| Formula | Space group | Method | Result |
|---|---|---|---|
| hexagonal Sn3HfLa | P63/mmc | DFT (r2SCAN) | occupation n_5s per Sn atom 1.3; band center ε_5s − EF of occupied Sn states -7.78 eV; occupation n_5p per Sn atom 2.7; band center ε_5p − EF of occupied Sn states -2.78 eV |
| EuCuAs | P63/mmc | DFT (r2SCAN) | occupation n_5d per Eu atom 1.7; occupation n_4f per Eu atom 6.9; band center ε_4f − EF of occupied Eu states -0.33 eV; occupation n_3d per Cu atom 9.7; band center ε_3d − EF of occupied Cu states -3.42 eV; occupation n_4s per As atom 1.5 |